Y2HfN3 (P-3m1)
functional: DFT-r2SCAN
a-axis resistivity at room temperature: 14 μΩ cm
resistivity parallel to c at room temperature: 18 μΩ cm

Mg2FePtO6 (R3)
functional: r²SCAN+U
magnetic moment: 0.4 μ_B/atom

Mg2SiSe4 (Pnma)
functional: DFT-r2SCAN
frequency of the strongest IR mode: 250 cm-1
integrated IR intensity (strongest peak): 375 km/mol
total IR intensity: 2621 km/mol
wavenumber of the highest-lying longitudinal polar phonon: 471 cm-1

beta-Li3VO4
functional: DFT-HSE06
electronic dielectric constant: 2.98
real part of the refractive index: 1.73
optical anisotropy Δn: 0.046
sub-gap reflectivity R: 0.071
electronic polarizability volume: 7.95 Å³ per formula unit

monoclinic C2 F6 Na2 O4 Sb2 (C2/c, monoclinic), n-type conduction
functional: r²SCAN+SOC
remark: The electrons are so heavy that they may hop rather than move in bands, which the calculation assumes
S (300 K, doping 1e+18 cm⁻³): -699 uV/K
S (300 K, doping 1e+19 cm⁻³): -500 uV/K
S (300 K, doping 1e+20 cm⁻³): -302 uV/K
S (300 K, doping 1e+21 cm⁻³): -105 uV/K

tetragonal Ge1 Hf1 Se1 (P4/nmm, tetragonal), holes
functional: r²SCAN+SOC
remark: The undoped crystal's own electrons and holes change the coefficient by 10 μV/K or more up to 10²⁰ per cm³ at 300 K, up to 10²¹ at 600 K and up to 10²¹ at 900 K, and the second set's often at heavier doping and lower temperature too. Those values hang on the overlap, and on giving electrons and holes the same relaxation time. r2SCAN can close a real gap. HSE06 gives these bands no gap
S (900 K, doping 1e+18 cm⁻³): 24 uV/K
S (900 K, doping 1e+19 cm⁻³): 25 uV/K
S (900 K, doping 1e+20 cm⁻³): 33 uV/K
S (900 K, doping 1e+21 cm⁻³): 65 uV/K

MoCoB (Pnma)
functional: HSE06+SOC
thermoelectric power of the undoped crystal at room temperature with density-of-states scattering: -5 uV/K
thermoelectric power of the undoped crystal at 600 K with density-of-states scattering: -11 uV/K
thermoelectric power of the undoped crystal at 900 K with density-of-states scattering: -15 uV/K

cubic BaCl2 (Fm-3m)
functional: r²SCAN and r²SCAN+rVV10
wavenumber of the highest-lying longitudinal polar phonon: 210 cm-1

monoclinic Hg1 Se3 Zn2 (Cc, monoclinic)
functional: r²SCAN+rVV10
cell volume per atom: 24 Å³/atom

L21 Ni2NbAl
functional: DFT-r2SCAN
avg. on-site spring constant k of Ni: 57 N/m
avg. on-site spring constant k of Nb: 198 N/m
avg. on-site spring constant k of Al: 140 N/m

triclinic C16H16N2O10Zn (P1, triclinic), n-type conduction
functional: r²SCAN+SOC
S (900 K, doping 1e+18 cm⁻³): -713 uV/K
S (900 K, doping 1e+19 cm⁻³): -515 uV/K
S (900 K, doping 1e+20 cm⁻³): -316 uV/K
S (900 K, doping 1e+21 cm⁻³): -111 uV/K

olivine Mn2GeS4, at 300 K
functional: DFT-r2SCAN
cubic anharmonic force as a percentage of the harmonic force at classical thermal displacements: 19
percent 4-phonon contribution to τ⁻¹ of heat-carrying phonons: 9
wave-like tunneling share of κ_L in percent: 13